Formula	Symmetry	Functional	V/N [Å3/atom]
KPt3In	P63/mmc	DFT (r2SCAN)	29.4
MgNiSc2Te4	Fd-3m	r²SCAN+rVV10	28.7